Simulation summary

According to r2SCAN, W2N3 (ditungsten trinitride) (Cm) has a T_vis (daylight, 200 nm thick film) of 0.00 %, a Q_LSP (−ε′/ε″) at 555 nm of 0.00, a R(555 nm) of 42 % and a reflectivity difference ΔR between polarisations at λ = 555 nm of 7 points.
According to r2SCAN, the (101) TbB2C2 surface (P4/mbm) has a surface energy of 1.9 J/m2.
At the r2SCAN+rVV10 level, intermetallic La5IrIn2 (Pbam) shows a D_calc of 7.30 g/cm³, an energy relative to competing phases of 10 meV/atom, a crystal binding energy relative to isolated atoms of 4.84 eV atom⁻¹ and a density of states at the Fermi level of 0.88 per eV per atom.
At the G0W0@r2SCAN level, the lithium titanium oxide Li2Ti4O9 (P-3c1) shows a calculated minimum direct band gap (G0W0+SOC) of 4.98 eV and a calculated ΔEg (direct minus fundamental, SOC-corrected G0W0) of 0.11 eV.
According to r2SCAN, the (100) GaTa4Te4Se4 surface (F-43m) has a surface energy of 0.3 J/m2.
At the HSE06 level, the silver magnesium gallium telluride AgMgGaTe3 (C2221) shows a magnetic moment of 0.0 μB/atom.
At the r2SCAN level, the (116) intermetallic TaMo4 surface (I4/mmm) shows a work function Φ of 3.9 eV.
At the r2SCAN+rVV10 level, the yttrium telluride Y4Te7 (P-42m) shows a volume of 30 Å³ per atom.